We ran r2SCAN+rVV10 on Ba2Bi2O2Se3 (space group C2/m) (at a temperature of 300 K) and found that its κ_lat is 1.7 W m⁻¹ K⁻¹, its lattice thermal conductivity κ_l in the absence of isotopic disorder is 1.7 W m⁻¹ K⁻¹, its lattice thermal conductivity at a crystallite size of 100 nm is 1.3 W m⁻¹ K⁻¹, its thermal diffusivity due to phonons is 1.1 mm²/s, its C_V is 1.47 MJ/(m³ K) and its C_v-weighted anharmonic phonon linewidth as % of frequency is 3.0.

We ran r2SCAN on SrTm2O4 (space group Pnma) (at a temperature of 600 K) and found that its κ_lat is 3.1 W m⁻¹ K⁻¹, its lattice thermal conductivity κ_l in the absence of isotopic disorder is 3.1 W m⁻¹ K⁻¹, its lattice thermal conductivity at a crystallite size of 100 nm is 2.5 W m⁻¹ K⁻¹, its thermal diffusivity due to phonons is 1.1 mm²/s, its C_V is 2.82 MJ/(m³ K) and its C_v-weighted anharmonic phonon linewidth as % of frequency is 4.9.

We ran r2SCAN on 3C-SiC (space group F-43m) (at 600 K) and found that its κ_lat is 200 W m⁻¹ K⁻¹, its lattice thermal conductivity κ_l in the absence of isotopic disorder is 210 W m⁻¹ K⁻¹, its lattice thermal conductivity at a crystallite size of 100 nm is 81 W m⁻¹ K⁻¹, its thermal diffusivity due to phonons is 59 mm²/s, its C_V is 3.33 MJ/(m³ K) and its C_v-weighted anharmonic phonon linewidth as % of frequency is 0.37.

We ran r2SCAN on Ca2MoN3 (space group P-1) (at 300 K) and found that its lattice thermal conductivity along the a axis is 3.0 W m⁻¹ K⁻¹, its phonon thermal conductivity along b is 4.0 W m⁻¹ K⁻¹ and its phonon thermal conductivity parallel to c is 3.5 W m⁻¹ K⁻¹.

We ran r2SCAN on Ag2AlCr2S6 (space group C2/m) (at a temperature of 300 K) and found that its lattice thermal conductivity along the a axis is 6.0 W m⁻¹ K⁻¹, its phonon thermal conductivity along b is 4.2 W m⁻¹ K⁻¹ and its phonon thermal conductivity parallel to c is 7.5 W m⁻¹ K⁻¹.

We ran r2SCAN on YAg2ScO4 (space group P-3m1) (at a temperature of 300 K) and found that its κ_lat is 10 W m⁻¹ K⁻¹, its lattice thermal conductivity κ_l in the absence of isotopic disorder is 10 W m⁻¹ K⁻¹, its lattice thermal conductivity at a crystallite size of 100 nm is 6.8 W m⁻¹ K⁻¹, its thermal diffusivity due to phonons is 4.6 mm²/s, its C_V is 2.25 MJ/(m³ K) and its C_v-weighted anharmonic phonon linewidth as % of frequency is 2.9.

When Y2Ti2O5Te2 (space group I4/mmm) (at a temperature of 300 K) is calculated with r2SCAN+rVV10 (remark: metallic, and in good metals electrons carry most of the heat; the lattice part leaves out scattering by electrons, so may be too high), the κ_lat is 6.0 W m⁻¹ K⁻¹, the lattice thermal conductivity κ_l in the absence of isotopic disorder is 6.0 W m⁻¹ K⁻¹, the lattice thermal conductivity at a crystallite size of 100 nm is 4.0 W m⁻¹ K⁻¹, the thermal diffusivity due to phonons is 3.1 mm²/s, the C_V is 1.94 MJ/(m³ K) and the C_v-weighted anharmonic phonon linewidth as % of frequency is 2.8.

We ran r2SCAN+U on V3O7 (trivanadium heptoxide) (space group C2/c) (at a temperature of 600 K) and found that its κ_lat is 2.5 W m⁻¹ K⁻¹, its lattice thermal conductivity κ_l in the absence of isotopic disorder is 2.5 W m⁻¹ K⁻¹, its lattice thermal conductivity at a crystallite size of 100 nm is 2.2 W m⁻¹ K⁻¹, its thermal diffusivity due to phonons is 0.81 mm²/s, its C_V is 3.04 MJ/(m³ K) and its C_v-weighted anharmonic phonon linewidth as % of frequency is 6.0.

When Ba2GeTe5 (space group Cm) (at a temperature of 300 K) is calculated with r2SCAN+rVV10, the lattice thermal conductivity along the a axis is 0.35 W m⁻¹ K⁻¹, the phonon thermal conductivity along b is 0.51 W m⁻¹ K⁻¹ and the phonon thermal conductivity parallel to c is 0.34 W m⁻¹ K⁻¹.

When WC-type ruthenium monoboride (at a temperature of 600 K) is calculated with r2SCAN (remark: metallic, and in good metals electrons carry most of the heat; by r2SCAN, their part is 110 W/(m K) at 300 K; the lattice part leaves out scattering by electrons, so may be too high), the κ_lat is 40 W m⁻¹ K⁻¹, the lattice thermal conductivity κ_l in the absence of isotopic disorder is 51 W m⁻¹ K⁻¹, the lattice thermal conductivity at a crystallite size of 100 nm is 28 W m⁻¹ K⁻¹, the thermal diffusivity due to phonons is 10 mm²/s, the C_V is 3.79 MJ/(m³ K) and the C_v-weighted anharmonic phonon linewidth as % of frequency is 0.78.

When SbP5 (space group Cm) (at 300 K) is calculated with r2SCAN+rVV10, the κ_lat is 6.9 W m⁻¹ K⁻¹, the lattice thermal conductivity κ_l in the absence of isotopic disorder is 6.9 W m⁻¹ K⁻¹, the lattice thermal conductivity at a crystallite size of 100 nm is 5.0 W m⁻¹ K⁻¹, the thermal diffusivity due to phonons is 4.5 mm²/s, the C_V is 1.54 MJ/(m³ K) and the C_v-weighted anharmonic phonon linewidth as % of frequency is 1.0.

We ran r2SCAN on Ho2SiO5 (space group P21/c) (at 300 K) and found that its lattice thermal conductivity along the a axis is 2.2 W m⁻¹ K⁻¹, its phonon thermal conductivity along b is 2.8 W m⁻¹ K⁻¹ and its phonon thermal conductivity parallel to c is 3.0 W m⁻¹ K⁻¹.

We ran r2SCAN on MgAlB14 (aluminum magnesium boride) (space group Imma) (at a temperature of 600 K) (remark: metallic, and in good metals electrons carry most of the heat; the lattice part leaves out scattering by electrons, so may be too high) and found that its κ_lat is 6.2 W m⁻¹ K⁻¹, its lattice thermal conductivity κ_l in the absence of isotopic disorder is 6.6 W m⁻¹ K⁻¹, its lattice thermal conductivity at a crystallite size of 100 nm is 5.4 W m⁻¹ K⁻¹, its thermal diffusivity due to phonons is 1.4 mm²/s, its C_V is 4.39 MJ/(m³ K) and its C_v-weighted anharmonic phonon linewidth as % of frequency is 1.8.

We ran r2SCAN+U on LaCrO3 (lanthanum chromite) (space group Pnma) (at a temperature of 600 K) and found that its κ_lat is 3.2 W m⁻¹ K⁻¹, its lattice thermal conductivity κ_l in the absence of isotopic disorder is 3.2 W m⁻¹ K⁻¹, its lattice thermal conductivity at a crystallite size of 100 nm is 2.5 W m⁻¹ K⁻¹, its thermal diffusivity due to phonons is 0.98 mm²/s, its C_V is 3.28 MJ/(m³ K) and its C_v-weighted anharmonic phonon linewidth as % of frequency is 4.2.

When zircon-type calcium chromate (at a temperature of 600 K) is calculated with r2SCAN, the lattice thermal conductivity along the a axis is 2.2 W m⁻¹ K⁻¹, the phonon thermal conductivity along b is 2.2 W m⁻¹ K⁻¹ and the phonon thermal conductivity parallel to c is 3.2 W m⁻¹ K⁻¹.

We ran r2SCAN on MgZnSi2As4 (space group I-4) (at a temperature of 300 K) and found that its κ_lat is 16 W m⁻¹ K⁻¹, its lattice thermal conductivity κ_l in the absence of isotopic disorder is 17 W m⁻¹ K⁻¹, its lattice thermal conductivity at a crystallite size of 100 nm is 6.2 W m⁻¹ K⁻¹, its thermal diffusivity due to phonons is 9.9 mm²/s, its C_V is 1.65 MJ/(m³ K) and its C_v-weighted anharmonic phonon linewidth as % of frequency is 0.62.

We ran r2SCAN on MoAl3 (space group C2/m) (at a temperature of 600 K) (remark: metallic, and in good metals electrons carry most of the heat; the lattice part leaves out scattering by electrons, so may be too high) and found that its lattice thermal conductivity along the a axis is 5.5 W m⁻¹ K⁻¹, its phonon thermal conductivity along b is 6.8 W m⁻¹ K⁻¹ and its phonon thermal conductivity parallel to c is 5.2 W m⁻¹ K⁻¹.

We ran r2SCAN on Sr3(BO3)As (space group P6_3/mmc) (at a temperature of 300 K) and found that its lattice thermal conductivity along the a axis is 3.0 W m⁻¹ K⁻¹, its phonon thermal conductivity along b is 3.0 W m⁻¹ K⁻¹ and its phonon thermal conductivity parallel to c is 2.6 W m⁻¹ K⁻¹.

We ran r2SCAN+rVV10 on PtGeSeS2 (space group C2/m) (at a temperature of 600 K) and found that its κ_lat is 7.3 W m⁻¹ K⁻¹, its lattice thermal conductivity κ_l in the absence of isotopic disorder is 7.4 W m⁻¹ K⁻¹, its lattice thermal conductivity at a crystallite size of 100 nm is 5.0 W m⁻¹ K⁻¹, its thermal diffusivity due to phonons is 4.1 mm²/s, its C_V is 1.78 MJ/(m³ K) and its C_v-weighted anharmonic phonon linewidth as % of frequency is 1.6.

We ran r2SCAN+rVV10 on tetragonal CsAuCl3 perovskite (space group I4/mmm) (at 300 K) and found that its lattice thermal conductivity along the a axis is 0.53 W m⁻¹ K⁻¹, its phonon thermal conductivity along b is 0.53 W m⁻¹ K⁻¹ and its phonon thermal conductivity parallel to c is 0.48 W m⁻¹ K⁻¹.

We ran r2SCAN+U on GaAlCr2O6 (space group R3) (at a temperature of 600 K) and found that its κ_lat is 8.1 W m⁻¹ K⁻¹, its lattice thermal conductivity κ_l in the absence of isotopic disorder is 8.2 W m⁻¹ K⁻¹, its lattice thermal conductivity at a crystallite size of 100 nm is 5.6 W m⁻¹ K⁻¹, its thermal diffusivity due to phonons is 2.0 mm²/s, its C_V is 3.97 MJ/(m³ K) and its C_v-weighted anharmonic phonon linewidth as % of frequency is 2.1.

We ran r2SCAN on YAsP4 (space group P2_1/m) (at a temperature of 300 K) and found that its κ_lat is 8.1 W m⁻¹ K⁻¹, its lattice thermal conductivity κ_l in the absence of isotopic disorder is 8.1 W m⁻¹ K⁻¹, its lattice thermal conductivity at a crystallite size of 100 nm is 4.5 W m⁻¹ K⁻¹, its thermal diffusivity due to phonons is 4.8 mm²/s, its C_V is 1.70 MJ/(m³ K) and its C_v-weighted anharmonic phonon linewidth as % of frequency is 0.81.

When Ca4NiO6 (space group R-3c) (at a temperature of 600 K) is calculated with r2SCAN+U, the κ_lat is 2.9 W m⁻¹ K⁻¹, the lattice thermal conductivity κ_l in the absence of isotopic disorder is 2.9 W m⁻¹ K⁻¹, the lattice thermal conductivity at a crystallite size of 100 nm is 2.6 W m⁻¹ K⁻¹, the thermal diffusivity due to phonons is 0.90 mm²/s, the C_V is 3.24 MJ/(m³ K) and the C_v-weighted anharmonic phonon linewidth as % of frequency is 3.6.

When delta-hafnium nitride (at a temperature of 600 K) is calculated with r2SCAN (remark: metallic, and in good metals electrons carry most of the heat; by r2SCAN, their part is 47 W/(m K) at 300 K; the lattice part leaves out scattering by electrons, so may be too high), the κ_lat is 41 W m⁻¹ K⁻¹, the lattice thermal conductivity κ_l in the absence of isotopic disorder is 43 W m⁻¹ K⁻¹, the lattice thermal conductivity at a crystallite size of 100 nm is 18 W m⁻¹ K⁻¹, the thermal diffusivity due to phonons is 12 mm²/s, the C_V is 3.36 MJ/(m³ K) and the C_v-weighted anharmonic phonon linewidth as % of frequency is 0.63.